Pt on a lattice site (Pt<sub>Ir</sub>) in Ir (iridium) (substitution level 1/27) was studied in PET-OMat-S (machine-learned potential), where its substitution energy equals 0.18 eV. Within PBE, a Ga-for-Ge substitution (Ga<sub>Ge</sub>) (next to 3 Ge and 1 Sn) in SnGe<sub>2</sub>C (R3m, rhombohedral) (substitution level 1/14) (remark: doubtful: it includes the strain energy of another functional's geometry) is found to have a substitution energy of 0.09 eV. Br substituting for Te in ZrGeTe (P4/nmm) (1 in 8) was studied in PET-OMat-S+D3(BJ) (machine-learned potential), where its substitution energy equals -0.14 eV. A P-for-O substitution (P<sub>O</sub>) in tetragonal zirconia (substitution level 1/16) was studied in SevenNet-0 (machine-learned potential), where its substitution energy equals 7.43 eV. Within PBE+D3(BJ), Bi substituting for Mo (next to 6 Se) in Mo2SSe3 (P3m1) (1 in 8) is found to have a substitution energy of 5.48 eV. In substituting for Cd in Mg3CdS4 (R3m) (under -1.5% of biaxial strain in the (111) plane, 1 in 4) was studied in PET-OMat-S+D3(BJ) (machine-learned potential), where its substitution energy equals 0.68 eV. A Bi-for-Sn substitution (Bi<sub>Sn</sub>) (next to 3 S and 3 Se) in Sn<sub>4</sub>S<sub>5</sub>Se<sub>3</sub> (R3m, rhombohedral) (substitution level 1/8) was studied in PBEsol+D3(BJ) (remark: doubtful: it includes the strain energy of another functional's geometry), where its substitution energy equals 1.17 eV. Mg on a lattice site (Mg<sub>Ag</sub>) in Ag (silver) (substitution level 1/27) was studied in PET-OMAD-S (machine-learned potential), where its substitution energy equals -0.64 eV. Within PBE, a Bi-for-Sn substitution (Bi<sub>Sn</sub>) in SnGeSSe<sub>3</sub> (P3m1, trigonal) (biaxial ε<sub>∥</sub> = -1.6% on (0001), doping level 1/4) (remark: doubtful: it includes the strain energy of another functional's geometry) is found to have a substitution energy of 1.27 eV. A S-for-N substitution (S<sub>N</sub>) (site 3 of 3) in Ti<sub>3</sub>Nb<sub>2</sub>N<sub>5</sub> (C2/m, monoclinic) (substitution level 1/15) was studied in r²SCAN (remark: doubtful: it includes the strain energy of another functional's geometry), where its substitution energy equals 2.34 eV. Within SevenNet-l3i5 (machine-learned potential), a Si-for-As substitution (Si<sub>As</sub>) in Al<sub>6</sub>AsP<sub>2</sub>Sb<sub>3</sub> (Cm, monoclinic) (substitution level 1/4) is found to have a substitution energy of 1.37 eV. A Ge-for-Ga substitution (Ge<sub>Ga</sub>) in In<sub>2</sub>GaAlSb<sub>4</sub> (Pmm2, orthorhombic) (substitution level 1/4) was studied in PBEsol (remark: doubtful), where its substitution energy equals 0.79 eV. Within PBEsol, a Sn-for-Ga substitution (Sn<sub>Ga</sub>) in α-gallium oxide (R-3c, rhombohedral) (substitution level 1/16) is found to have a substitution energy of 2.43 eV. Within r²SCAN, a S-for-C substitution (S<sub>C</sub>) in VNbC<sub>2</sub> (P-6m2, hexagonal) (substitution level 1/18) (remark: doubtful: it includes the strain energy of another functional's geometry) is found to have a substitution energy of -1.26 eV. Within PBE, Tl substituting for K in K2WCl6 (Fm-3m) (1 in 8) is found to have a substitution energy of 1.89 eV. An As-for-Si substitution (As<sub>Si</sub>) in fluorite-type nickel disilicide (substitution level 1/16) was studied in PET-MAD-S 1.6 (machine-learned potential), where its substitution energy equals 1.24 eV.